DFT results

| Formula | Symmetry | Method | Remark | E_mix (ref. Ga₄AlAs₂Sb₃ and Ga₄AlP₂Sb₃, both Cm) [meV/atom] |
|---|---|---|---|---|
| ordered Ga₀.₈Al₀.₂As₀.₂P₀.₂Sb₀.₆ | P1, triclinic | DFT-PBE | - | -0.245 |
| ordered Ga₀.₈Al₀.₂As₀.₁P₀.₃Sb₀.₆ | P1, triclinic | PBE+D3 | doubtful: it includes the strain energy of another functional's geometry | -1.531 |